DFT results

Al4Se3SCl4 in P3m1 | r²SCAN+D3(BJ) (remark: doubtful) | hole mass (harmonic mean over directions) 1.292 m_e
ordered LiBr0.2I0.8 in I4/mmm, no. 139 | DFT-r2SCAN (remark: doubtful) | hole mass (harmonic mean over directions) 0.999 m_e